Computed values

- ordered Sn<sub>0.2</sub>Ge<sub>0.4</sub>Si<sub>0.4</sub> (No. 82): r2SCAN+rVV10 modulus of rigidity 52 GPa, Young's modulus (Y) 128 GPa
- Ta<sub>7</sub>IrGa<sub>2</sub> (No. 10): DFT-r2SCAN modulus of rigidity 96 GPa, Young's modulus (Y) 251 GPa
- GeO<sub>2</sub> (No. 15): DFT-HSE06 heat of formation -1.65 eV atom⁻¹ [experiment: GeO2 (phase not stated): formation enthalpy = -580 kJ/mol (298 K)]
- DyMg (No. 221): DFT-r2SCAN density ρ 5.71 g/cc, density of states at the Fermi level 1.28 per eV per atom
- Cu(NO<sub>3</sub>)<sub>2</sub> (No. 36): r2SCAN+U calculated electronic band gap 2.08 eV
- Li<sub>4</sub>ScCr<sub>3</sub>Si<sub>4</sub>O<sub>16</sub> (No. 3): r2SCAN+U magnetic moment per atom 0.00 Bohr magnetons per atom
- TaSe<sub>2</sub> (No. 51): r2SCAN+D4 magnetic moment per atom 0.00 Bohr magnetons per atom
- ZrPt<sub>27</sub>Au<sub>17</sub>B<sub>6</sub> (No. 156): DFT (LDA) calculated electronic band gap 0.00 eV
- Co<sub>3</sub>SeS<sub>4</sub> (No. 160), (0001) slab, slab: large: RPBE RPBE ΔE<sub>ads</sub>(*O) 2.36 eV, adsorption energy of OOH calculated with the RPBE functional 4.90 eV, O adsorption energy minus OOH adsorption energy (RPBE) -2.53 eV
- Rh<sub>2</sub>Ir<sub>2</sub>Si<sub>3</sub>Sb (No. 14): DFT-r2SCAN calculated electronic band gap 0.00 eV
- ordered In<sub>0.75</sub>Ga<sub>0.25</sub>N (No. 121): DFT-r2SCAN density ρ 6.76 g/cc, E<sub>hull</sub> (compound itself excluded from the hull) 33 meV atom⁻¹, cohesive energy E<sub>c</sub> 3.85 eV atom⁻¹
- PtInTe4 (P2/m): r2SCAN+rVV10 heat of formation -0.35 eV atom⁻¹
- CaLa<sub>3</sub>Ga<sub>4</sub> (No. 59): r2SCAN+rVV10 bulk elastic modulus 46 GPa
- Mn<sub>3</sub>O<sub>3</sub>(AsO<sub>4</sub>) (No. 8): DFT-r2SCAN density ρ 4.46 g/cc, cohesive energy E<sub>c</sub> 4.71 eV atom⁻¹, density of states at the Fermi level 0.102 per eV per atom
- Ag<sub>2</sub>FeSnSe<sub>4</sub> (No. 31): r2SCAN+rVV10 maximum local moment m<sub>max</sub> 3.31 μB, net magnetization 0.00 T, energy by which FM order is favored over the best competing order -12 meV per magnetic atom
- LuBiO<sub>2</sub> (No. 166): DFT-PBEsol modulus of rigidity 42 GPa, Young's modulus (Y) 114 GPa